Computed values

wet-etch step in which aqueous OH⁻ breaks the Si-Ge bond of the SiGe cluster model SiF3-GeH3, 3 additional explicit H₂O, etchant at 1 mol L⁻¹, associative reaction path by PBE0-D3(BJ)/SMD//B3LYP-D4 (remark: this method missed its lab check) → G_rel of the reactant complex (RC) at 25 °C, with the infinitely separated reactants set to zero 34.2 kJ/mol, free energy of intermediate 1 (adduct) at 25 °C with respect to the separated reactants 14.3 kJ/mol, ΔG of the second intermediate vs. separated reactants (adduct, 25 °C) -61.7 kJ/mol, relative Gibbs energy of TS3 (Si-Ge scission, 25 °C, separated reactants = 0) -11.1 kJ/mol, ΔG(INT3) vs. separated reactants (bond broken, new group on the center, 25 °C) -32.9 kJ/mol, Gibbs energy of the fourth intermediate relative to the separated reactants (with the bond broken and a new group on the center, 25 °C) -32.6 kJ/mol
beta-Ga2O3 (C2/m), C on O's site, on the O site with 4 Ga neighbours at a mean 2.01 Å, net spin 1 μB at charge -1 and 0 μB at charge -2, in a metastable form at charge -1 by r²SCAN (remark: the host also self-traps holes; such energies were too low in their lab check) → vertical luminescence energy for valence-band hole capture, initial defect charge -2 1.56 eV
a-Si3N4 with 4.3 NH2/nm² and 4.3 NH/nm², reaction N-H* + MoCl5 → N-MoCl4* + HCl at a full inhibitor layer of acetic acid (bound by AcOH + NH2* → C2H3O2* + NH3; 4.3 per nm²), 1.16 nm² surface unit cell by rev-vdW-DF2//r2SCAN+rVV10 (remark: not checked against measurements; a higher saddle may lie on the way; from a constrained structure, not a true saddle; its edge-sharing tetrahedra may be unusually reactive; one patch of a glass that a learned potential made; the slab has a lower form) → transition-state level, with the zero of energy at the separated reactants -0.17 eV, activation energy E_a referenced to the adsorbed state 0.56 eV, ΔE_TS, inhibited minus uninhibited surface, each at its best site 0.67 eV
C-doped InP (F-43m, 6.1×10²⁰ cm⁻³, 3.12% of In sites substituted), periodic array of neutral dopants, at the undoped r2SCAN+rVV10 lattice, site symmetry 3m, no spin-orbit coupling by TASK on r2SCAN geometries (remark: not checked against measurements; another form is close in energy, and other methods may prefer it) → doping-induced valence band edge shift (aligned at the host cores) 0.044 eV, unfolded weight at the valence band edge E_v 78 %, C share of the VB edge 2.6 %, E_v(minority spin) − E_v(majority spin) -0.082 eV, CBM shift upon doping, with host-core alignment -0.398 eV, spectral weight retained by the conduction band edge 50 %
third intermediate in the aqueous cleavage of the Si-O bond of Si(OSiH3)2(OH)-OSiH3 (a cluster model of SiO2) by NH2O⁻, 3 further explicit waters, etchant at 1 mol/L, associative path; at this point: adduct by B3LYP-D4/C-PCM → Si–O distance to the leaving group 1.755 Å
bare W(110) vs. amorphous Si3N4 (4.3 nm⁻² NH2, 4.3 nm⁻² NH), initial uptake of AlCl3 after the inhibitor (dimethylamino)trimethylsilane (100 Pa; a layer with a one-molecule gap in each cell wherever it stays), precursor partial pressure 10 Pa by transition-state theory on optB88-vdW//r2SCAN+rVV10 (no better than guessing on published processes) (remark: r2SCAN+rVV10 missed its lab check on sticking probabilities; first steps on ideal surfaces, not a film's selectivity; one patch of a glass that a learned potential made; the slab has a lower form; this approach missed its lab check on selectivity; uptake on Si3N4 may be too high; uptake on W(110) may be too high) → decadic logarithm of the uptake rate ratio r(W(110))/r(Si3N4) at 150 °C 0.0, decadic logarithm of the uptake rate ratio r(W(110))/r(Si3N4) at 250 °C 0.0, decadic logarithm of the uptake rate ratio r(W(110))/r(Si3N4) at 350 °C 0.0
am-InGaZnO4 with a surface OH concentration of 6.9 per nm², surface In atom (bonded to 4 O, and to 2 F of the adsorbate; 1.3 Å below the adsorbate-free surface's top heavy atom) beside reacted MoF6 (turned into F6MoO (with O from the slab, on In and Zn)), areal coverage of 0.86 per square nanometer by r2SCAN ΔSCF on r2SCAN+rVV10 geometries (remark: its lab check passed, but had no case like this; one small patch, and a learned potential made the glass; the surface is metastable, as it has a lower form; other products may be lower) → XPS chemical shift of In 3d5/2 from the substrate component 0.91 eV, In 3d5/2 core-level shift excluding final-state screening, relative to the same line of the substrate 0.57 eV, screening component of the substrate-referenced indium 3d5/2 binding-energy shift 0.34 eV
tetragonal SrTiO3(001) (clean, TiO2-terminated), etch step *TiF + HF(g) → *TiF-F + H (on 1 O) (HF splitting its H-F bond; once the site has reacted with 1 HF), surface unit cell of 1.21 nm² by RPBE//r2SCAN+rVV10 (remark: not checked against measurements) → adsorption energy of the unreacted molecule (negative = exothermic) -0.40 eV
gas-phase abstraction reaction of SiH3N(CH3)2 with NH2 to give SiH2N(CH3)2 and NH3 by CCSD(T)//ωB97X-D3(BJ) → enthalpy change of the reaction at 298 K -73.3 kJ/mol
surface reaction CH3C(CH2)NC(CH3)NCCH2* → CH2C(CH2)NC(CH3)NCCH2* + H* on the Ni-terminated δ-Ni2Si(100) surface (axes b < a < c) by r2SCAN+rVV10//rev-vdW-DF2 (remark: the same calculation in rev-vdW-DF2 missed its lab check) → forward activation barrier from the adsorbed reactant 0.72 eV, apparent activation energy relative to the gas-phase reactant -3.32 eV
ZrSiO4 (I41/amd), La on Zr's site, in its lowest form at each charge by HSE06 (remark: not checked against measurements) → relaxation volume (charge state +1, electron reservoir at the VBM) 18.8 Å^3, relaxation volume at charge +1, Fermi level at the bottom of the conduction band 23.2 Å^3
α-Al2O3, Pd replacing Al (Pd_Al), energetically preferred configuration in each charge state by HSE06 (remark: the supercell may bias an open shell's anisotropy; not checked against measurements) → change in formation energy per unit tensile biaxial strain in the (001) plane for charge state -1 with the Fermi level at the valence band maximum -364 meV/%, formation energy strain slope, uniaxial tension ∥ [100], q = -1, E_F − E_VBM = 0 -127 meV/%
ClF3 on OH-terminated hexagonal La2O3(0001) with 10.0 OH per square nanometre, not dissociated, surface concentration 0.83E14 cm-2 by r2SCAN+rVV10 (remark: one of several forms of this termination; the surface is metastable, as it has a lower form; at best metastable, as a reacted form is lower in r2SCAN+rVV10) → substrate deformation energy E_def,sub 1.35 eV, E_def(adsorbate) 0.98 eV, adsorbate-surface interaction energy E_int at the adsorbed geometry -4.42 eV, nonlocal dispersion component of E_ads -0.29 eV, ΔZPE_ads 0.01 eV, ω_max of the adsorbate (harmonic) 567 cm^-1
cyclic CH(CH2CH3)CH2CH2CH2CH2CH2 adsorbed on the Ru(0001) surface by detailed balance with unit sticking on r2SCAN+rVV10//rev-vdW-DF2 (remark: the same calculation in rev-vdW-DF2 missed its lab check on binding energies) → lg(k_des/s⁻¹) at T = 200 °C 4.2, lg(k_des/s⁻¹) at T = 300 °C 6.4, lg(k_des/s⁻¹) at T = 400 °C 7.9
ZnSe (F-43m), Fe_Zn at the (111) intrinsic stacking fault, charge state +1 by r²SCAN → m_Fe at the fault-plane nearest site 3.78 Bohr magnetons, μ(Fe) far from the fault 3.77 Bohr magnetons
amorphous In2O3 (a-In2O3), O atom (bonded to 4 In; 3.66 Å from the defect) at interstitial H (charge -1; as a hydroxyl; nearest metals In at 2.9 Å, In at 2.9 Å, In at 2.9 Å, In at 3.0 Å and In at 3.0 Å) by HSE06 on r2SCAN geometries (remark: such values missed their lab check; a learned potential made the glass; it may ionize in a larger cell; metals trap two of the electrons, and in HSE06 such forms are almost never as stable as charge +1; includes a lasting rearrangement of the glass) → ¹⁷O NMR quadrupolar coupling parameter C_Q -3.60 MHz
MoP (P-6m2), aluminum impurity atoms dissolved, chemical-potential range limited by precipitation of the pure elements or by vacancies forming spontaneously, without other compounds as competing phases by PBEsol on r2SCAN geometries (remark: not checked against measurements) → activation energy for interstitial diffusion at equilibrium under Mo-rich conditions, referenced to the most stable site 5.59 eV, activation energy for interstitial diffusion at equilibrium under P-rich conditions, referenced to the most stable site 5.05 eV
Si (Fd-3m), Te substituting for Si at the Lomer dislocation, Burgers vector 1/2⟨110⟩, line along ⟨110⟩, glide plane (001), core structure: 5/7 ring, one defect per 15.4 Å of line by HSE06 on r2SCAN geometries (remark: the same calculation in r2SCAN missed its lab check; the crystal between the cell's cores is strongly sheared) → defect–dislocation interaction energy, attraction counted as positive, Fermi energy 0.23 eV above the valence band edge 0.54 eV, defect–dislocation interaction energy, attraction counted as positive, Fermi energy 0.93 eV above the valence band edge 1.35 eV
bcc Mo Σ3(110) twist GB with W solute, areal solute density 1.19 atoms/nm² by RPBE (remark: the same calculation in r2SCAN missed its lab check; the solute's site lies off the boundary plane) → minimum segregation energy over all sites, relative to the most stable bulk Mo site (negative if bound) 0.01 eV
wurtzite GaN with 25% Ca and 25% Ge on the cation sublattice, zero external stress, random alloy modelled by one Ga24Ca12Ge12N48 SQS by r2SCAN+rVV10 (remark: this method missed its lab check) → high-frequency dielectric constant perpendicular to the c axis 5.69, high-frequency dielectric constant parallel to the c axis 5.75
bare TiN(100) slab, reaction [C2H3O2]* + MoCl5 → Cl* + [C2H3O2]MoCl4* at a full inhibitor layer of acetic acid (bound by AcOH → C2H3O2* + ½ H2; 5.6 per nm²), 1.78 nm² surface unit cell by optB88-vdW//r2SCAN+rVV10 (remark: not checked against measurements; its electronic state is in doubt) → adsorbed-product state energy with respect to the isolated reactants -1.27 eV
H⁺ fragment ion production via e⁻ + ZnHI → ZnI + H⁺ + 2e⁻ in the gas phase by CCSD(T)//ωB97X-D3(BJ) (remark: not checked against measurements) → 0 K thermochemical threshold energy 16.87 eV
isolated neutral Ti–Sb atom pair, zero of energy at infinitely separated atoms, lowest electronic state obtained by scalar-relativistic CCSD(T) (remark: not checked against measurements) → interaction energy at a separation of 1.3 Å 50.40 eV, interaction energy at a separation of 1.4 Å 33.67 eV, interaction energy at a separation of 1.6 Å 14.65 eV, interaction energy at a separation of 2.4 Å -1.274 eV
borophosphosilicate glass (Si28B6P4O75, B:P:Si = 3:2:14), reaction B-O + HF → B-F + H-O of one molecule with one B-O bond, at one 1.35 Å bond picked for a low product, with the attacked B bonded to 3 O, and the leaving O to 1 B and 1 Si at an angle of 134° to the bond, before the molecule comes by r2SCAN+rVV10 (remark: the glass is a bond-switching model) → Bader charge on B at the site of attack 2.44 e, q_Bader(leaving O) -1.61 e